unsupported 2-cation-layer slab model of the rutile (P42/mnm) SnO$_{2}$ (110) surface, bare surfaces; r²SCAN+rVV10 (remark: not checked against measurements); cation Bader charge averaged over cation layer 1 on both sides (layer 1 = outermost): 2.52 e
a free-standing (0001) film of 10 cation layers cut from wurtzite (P63mc) GaN, 2×2 cell, with 1 × (N³⁻ added on the positive face and N³⁻ taken off on the negative face) per 35 Å² cell; r²SCAN+rVV10 (remark: not checked against measurements); cation Bader charge averaged over cation layer 1 (layer 1 at the positive polar face): 1.55 e; cation Bader charge averaged over cation layer 2 (layer 1 at the positive polar face): 1.61 e; cation Bader charge averaged over cation layer 3 (layer 1 at the positive polar face): 1.62 e; cation Bader charge averaged over cation layer 4 (layer 1 at the positive polar face): 1.62 e; cation Bader charge averaged over cation layer 5 (layer 1 at the positive polar face): 1.62 e; cation Bader charge averaged over cation layer 6 (layer 1 at the positive polar face): 1.62 e
wurtzite ZnO (0001) slab model (space group P63mc, 6 cation layers, no substrate), 2×2 slab model with a 36 Å² cross section, Cl⁻/H⁺ added to the positive/negative side, 3 per side; r²SCAN+rVV10 (remark: not checked against measurements); cation Bader charge averaged over cation layer 1 (layer 1 at the positive polar face): 1.27 e; cation Bader charge averaged over cation layer 2 (layer 1 at the positive polar face): 1.26 e; cation Bader charge averaged over cation layer 3 (layer 1 at the positive polar face): 1.26 e; cation Bader charge averaged over cation layer 4 (layer 1 at the positive polar face): 1.26 e; cation Bader charge averaged over cation layer 5 (layer 1 at the positive polar face): 1.25 e; cation Bader charge averaged over cation layer 6 (layer 1 at the positive polar face): 1.24 e